## NaLiMgTe2 (#156)
PET-OMat-S (machine-learned potential) results
lowest optical phonon at the zone centre (negative if imaginary): 53.83 cm⁻¹

## Cu3Ni2 (#12)
SevenNet-l3i5 (machine-learned potential) results
lowest optical phonon at the zone centre (negative if imaginary): 53.25 cm⁻¹

## Zn2SiO4 (I-42m)
r²SCAN results
lowest optical phonon at the zone centre (negative if imaginary): 144.1 cm⁻¹
mean lattice thermal conductivity at 300 K: 19.24 W/(m K)
lattice thermal conductivity across the c axis at 300 K: 16.63 W/(m K)
lattice thermal conductivity along the c axis at 300 K: 24.46 W/(m K)
mean lattice thermal conductivity at 300 K with a single isotope of each element: 20.07 W/(m K)

## AgMn2TlTe4 (#121)
r²SCAN results
lowest optical phonon at the zone centre (negative if imaginary): 36.33 cm⁻¹

## Zr5Zn (#189)
r²SCAN results
lowest optical phonon at the zone centre (negative if imaginary): 71.62 cm⁻¹

## Mg2HgZn2Se5 (#160)
GGA-PBEsol results
lowest optical phonon at the zone centre (negative if imaginary): 20.43 cm⁻¹

## Rb2Li4PSb (#25), on the lattice of Cs2Li4PSb
PBEsol+D4 results
lowest optical phonon at the zone centre (negative if imaginary): 35.57 cm⁻¹

## Sr2Fe2OS2F2 (#139)
HSE12 results
lowest optical phonon at the zone centre (negative if imaginary): 79.28 cm⁻¹

## Cu2In2S3Te (#5), +3.6% shear strain between [100] and [010]
r²SCAN results
lowest optical phonon at the zone centre (negative if imaginary): 64.92 cm⁻¹

## LiSrN (#131)
GGA-PBEsol results
lowest optical phonon at the zone centre (negative if imaginary): 119.0 cm⁻¹
mean lattice thermal conductivity at 300 K: 10.99 W/(m K)
lattice thermal conductivity across the c axis at 300 K: 12.91 W/(m K)
lattice thermal conductivity along the c axis at 300 K: 7.160 W/(m K)
mean lattice thermal conductivity at 300 K with a single isotope of each element: 11.17 W/(m K)

## Tl3AsSe3 (R3m), at 1.5 GPa
PET-MAD-S 1.6 (machine-learned potential) results
lowest optical phonon at the zone centre (negative if imaginary): 31.36 cm⁻¹

## TiPdPtGa (#216), on the lattice of TiPdNiGa
HSE12s results
lowest optical phonon at the zone centre (negative if imaginary): 82.52 cm⁻¹